Mg₃ZrPt₄ in Im3̄m | PET-OMat-S (machine-learned potential) | volume 17 Å³/atom
ScVO₃ in R3c | PBEsol | volume 11 Å³/atom
Cd₂HgS₂Te in Imm2, (010) plane strained biaxially by +3% | r²SCAN | volume 29 Å³/atom
CuAgZnIn in F4̄3m | r²SCAN | volume 16 Å³/atom